Computed values

rhombohedral Ta2NbC2 in #166 by DFT-LDA -> density of states within about 0.2 eV of the Fermi energy 0.318 states/eV per atom